Simulation summary

A two-dimensional structure of Ca1 H2 O2 was studied in GGA-PBE, where its ionization energy equals 4.9 eV.
Within LAK, a two-dimensional structure of ordered W0.5Mo0.5O3 (remark: doubtful) is found to have an ionization energy of 8.1 eV.
Within PW91, a two-dimensional structure of Ag1 Bi1 P2 Se6 (ε_biax = -3% in plane) (remark: doubtful) is found to have an ionization energy of 5.6 eV.
Within optB88-vdW, a two-dimensional structure of S2 W1 (in the unit cell of WSe2) is found to have an ionization energy of 5.7 eV.
A two-dimensional structure of As2 Se3 (ε_biax = +2.4% in plane) was studied in DFT-LDA, where its ionization energy equals 5.2 eV.
Within PBE+D3(BJ), a two-dimensional structure of Bi2 Se2 Te1 (ε_biax = -1.5% in plane) is found to have an ionization energy of 5.8 eV.
Within rev-vdW-DF2, a sheet of GeSb2Se4 (remark: doubtful) is found to have an ionization energy of 5.0 eV.
Within BLYP, a sheet of HfSe2 is found to have an ionization energy of 6.1 eV.